Calculated properties

Task: estimate the r2SCAN+rVV10 result for wurtzite AlN co-doped with Mg (16.7% of cation sites) and Ti (16.7% of cation sites) ((0001) film, +2% epitaxial strain, one Al32Mg8Ti8N48 SQS supercell).
Answer: (Z*_11 + Z*_22)/2 of Al, mean, with axis 3 along c 2.65 e, mean transverse (Born) effective charge Z*_T of Al for displacement and polarization along c 2.83 e, (Z*_11 + Z*_22)/2 of Mg, mean, with axis 3 along c 1.86 e, mean transverse (Born) effective charge Z*_T of Mg for displacement and polarization along c 2.10 e, (Z*_11 + Z*_22)/2 of Ti, mean, with axis 3 along c 3.42 e and mean transverse (Born) effective charge Z*_T of Ti for displacement and polarization along c 3.83 e

Q: What does r2SCAN+rVV10 give for wurtzite-structure Al0.67Sc0.33N with 8.33% of its cation sites occupied by Ga ((0001) film, 0% epitaxial strain, one Al28Sc16Ga4N48 SQS supercell)?
A: The (Z*_11 + Z*_22)/2 of Al, mean, with axis 3 along c is 2.64 e, the mean transverse (Born) effective charge Z*_T of Al for displacement and polarization along c is 2.76 e, the (Z*_11 + Z*_22)/2 of Sc, mean, with axis 3 along c is 3.00 e, the mean transverse (Born) effective charge Z*_T of Sc for displacement and polarization along c is 3.25 e, the (Z*_11 + Z*_22)/2 of Ga, mean, with axis 3 along c is 2.65 e and the mean transverse (Born) effective charge Z*_T of Ga for displacement and polarization along c is 2.85 e.

Q: What does r2SCAN+rVV10 give for monoclinic (P21/c) HfO2 with Al on 6.25% of the cation sites and compensating vacancies on 1.56% of the O sites (clamped to the polar phase's (001) plane at +1% biaxial strain, in its own lowest orientation, one quasi-random Hf30Al2O63 cell)?
A: The ⟨Z*⟩ of Al is 3.32 e, the ⟨Z*⟩ of Hf is 5.09 e and the ⟨Z*⟩ of O is -2.53 e.

Task: estimate the r2SCAN+rVV10 result for B4-type AlN with 25% of its cation sites occupied by Y, columnar dopant ordering along the c axis (fully relaxed Al36Y12N48 supercell).
Answer: (Z*_11 + Z*_22)/2 of Al, mean, with axis 3 along c 2.61 e, mean transverse (Born) effective charge Z*_T of Al for displacement and polarization along c 2.59 e, (Z*_11 + Z*_22)/2 of Y, mean, with axis 3 along c 3.31 e, mean transverse (Born) effective charge Z*_T of Y for displacement and polarization along c 3.43 e, (Z*_11 + Z*_22)/2 of N, mean, with axis 3 along c -2.78 e and mean transverse (Born) effective charge Z*_T of N for displacement and polarization along c -2.80 e

Q: What does r2SCAN+rVV10 give for wurtzite Al0.67Sc0.33N co-doped with Ca (2.08% of cation sites) and Hf (2.08% of cation sites) (stress-free, Al30Sc16HfCaN48 SQS supercell, one configuration)?
A: The (Z*_11 + Z*_22)/2 of Al, mean, with axis 3 along c is 2.65 e, the mean transverse (Born) effective charge Z*_T of Al for displacement and polarization along c is 2.76 e, the (Z*_11 + Z*_22)/2 of Sc, mean, with axis 3 along c is 3.00 e, the mean transverse (Born) effective charge Z*_T of Sc for displacement and polarization along c is 3.27 e, the (Z*_11 + Z*_22)/2 of Ca, mean, with axis 3 along c is 2.13 e and the mean transverse (Born) effective charge Z*_T of Ca for displacement and polarization along c is 2.10 e.

Task: estimate the r2SCAN+rVV10 result for wurtzite-structure Al0.75Sc0.25N with 12.5% of its cation sites occupied by Y (stress-free, Al30Sc12Y6N48 SQS supercell, one configuration).
Answer: (Z*_11 + Z*_22)/2 of Al, mean, with axis 3 along c 2.64 e, mean transverse (Born) effective charge Z*_T of Al for displacement and polarization along c 2.76 e, (Z*_11 + Z*_22)/2 of Y, mean, with axis 3 along c 3.17 e, mean transverse (Born) effective charge Z*_T of Y for displacement and polarization along c 3.41 e, (Z*_11 + Z*_22)/2 of Sc, mean, with axis 3 along c 3.02 e and mean transverse (Born) effective charge Z*_T of Sc for displacement and polarization along c 3.31 e

Q: What does r2SCAN+rVV10 give for polar orthorhombic Hf0.5Zr0.5O2 whose cation sites are 12.5% Al and 6.25% Ti, with 3.12% of the O sites vacant to compensate (stress-free, Hf13Zr13Al4Ti2O62 SQS supercell, one configuration) (remark: a more distorted form of the stress-free polar phase is lower)?
A: The ⟨Z*⟩ of Al is 3.33 e, the ⟨Z*⟩ of Hf is 5.14 e, the ⟨Z*⟩ of Zr is 5.26 e, the ⟨Z*⟩ of Ti is 5.12 e and the ⟨Z*⟩ of O is -2.56 e.

Task: estimate the r2SCAN+rVV10 result for wurtzite-structure Al0.67Sc0.33N with 16.7% of its cation sites occupied by La (stress-free, Al24Sc16La8N48 SQS supercell, one configuration).
Answer: (Z*_11 + Z*_22)/2 of Al, mean, with axis 3 along c 2.68 e, mean transverse (Born) effective charge Z*_T of Al for displacement and polarization along c 2.70 e, (Z*_11 + Z*_22)/2 of Sc, mean, with axis 3 along c 3.08 e, mean transverse (Born) effective charge Z*_T of Sc for displacement and polarization along c 3.39 e, (Z*_11 + Z*_22)/2 of La, mean, with axis 3 along c 3.91 e and mean transverse (Born) effective charge Z*_T of La for displacement and polarization along c 3.89 e

Q: What does r2SCAN+rVV10 give for wurtzite AlN co-doped with Zn (8.33% of cation sites) and V (4.17% of cation sites) (stress-free, Al42Zn4V2N48 SQS supercell, one configuration)?
A: The (Z*_11 + Z*_22)/2 of Al, mean, with axis 3 along c is 2.60 e, the mean transverse (Born) effective charge Z*_T of Al for displacement and polarization along c is 2.74 e, the (Z*_11 + Z*_22)/2 of Zn, mean, with axis 3 along c is 1.78 e, the mean transverse (Born) effective charge Z*_T of Zn for displacement and polarization along c is 1.88 e, the (Z*_11 + Z*_22)/2 of V, mean, with axis 3 along c is 3.04 e and the mean transverse (Born) effective charge Z*_T of V for displacement and polarization along c is 3.52 e.

Task: estimate the r2SCAN+rVV10 result for wurtzite AlN co-doped with Ca (16.7% of cation sites) and Zr (16.7% of cation sites) ((0001) film, 0% epitaxial strain, one Al32Ca8Zr8N48 SQS supercell).
Answer: (Z*_11 + Z*_22)/2 of Al, mean, with axis 3 along c 2.64 e, mean transverse (Born) effective charge Z*_T of Al for displacement and polarization along c 2.74 e, (Z*_11 + Z*_22)/2 of Ca, mean, with axis 3 along c 2.18 e, mean transverse (Born) effective charge Z*_T of Ca for displacement and polarization along c 2.25 e, (Z*_11 + Z*_22)/2 of Zr, mean, with axis 3 along c 3.78 e and mean transverse (Born) effective charge Z*_T of Zr for displacement and polarization along c 4.03 e

Task: estimate the r2SCAN+rVV10 result for m-phase (P21/c) HfO2 containing 12.5 at.% Al on a cation basis and compensating V_O on 3.12% of the O sites, with Al successively filling adjacent cation planes parallel to (001) of the polar phase (fully relaxed Hf28Al4O62 supercell).
Answer: ⟨Z*⟩ of Al 3.26 e, ⟨Z*⟩ of Hf 5.03 e and ⟨Z*⟩ of O -2.48 e

Task: estimate the r2SCAN+rVV10 result for defective WZ AlN ([V_cation] = 2.08% of cation sites, [V_N] = 2.08% of N sites, mutually compensating) (fully relaxed Al47N47 supercell).
Answer: (Z*_11 + Z*_22)/2 of Al, mean, with axis 3 along c 2.51 e, mean transverse (Born) effective charge Z*_T of Al for displacement and polarization along c 2.67 e, (Z*_11 + Z*_22)/2 of N, mean, with axis 3 along c -2.51 e and mean transverse (Born) effective charge Z*_T of N for displacement and polarization along c -2.67 e